Simulation summary

Q: What does RPBE//r2SCAN+rVV10 give for the reaction Hf(HCOO)* + HCOOH(g) → Hf(HCOO)2* + H* (on O) at a top Hf atom (originally bonded to 6 O) on adsorbate-free m-HfO2(-111) (1.31 nm² cell) (remark: not checked against measurements; a state may be metastable)?
A: The ligand uptake energy (negative = exothermic) is -0.51 eV.

Q: What does r2SCAN+rVV10 give for the reaction Zn* + Hacnac(g) → Zn(acnac)* + H* (on O) (acnac = 4-iminopent-2-en-2-olate) at a top Zn atom (originally bonded to 3 O) on pristine wurtzite ZnO(10-10) (1.34 nm² cell) (remark: not checked against measurements)?
A: The ligand uptake energy (negative = exothermic) is -2.20 eV.

Task: estimate the r2SCAN+rVV10 result for the reaction Li* + F* + Hhfac(g) → Li(hfac)* + HF(g) at a top Li atom (originally bonded to 5 F) on LiF(100) surface (1.18 nm² cell) (remark: not checked against measurements).
Answer: ligand uptake energy (negative = exothermic) 0.64 eV

Q: What does r2SCAN+rVV10 give for the reaction Zr* + F* + Hacac(g) → Zr(acac)* + HF(g) at a top Zr atom (originally bonded to 6 F) on ZrF4(-111) in the β phase (1.80 nm² cell) (remark: not checked against measurements)?
A: The ligand uptake energy (negative = exothermic) is -0.40 eV.